PET-OMAD-S (machine-learned potential) gives Rh3Pt5 in I4/mmm a polycrystalline transverse sound velocity of 2.390 km/s and a Debye temperature Θ_D from the average sound velocity of 327.8 K.
SevenNet-l3i5+D3(BJ) (machine-learned potential) gives PbZrBa2O6 in I4/m a polycrystalline transverse sound velocity of 2.571 km/s and a Debye temperature Θ_D from the average sound velocity of 344.3 K.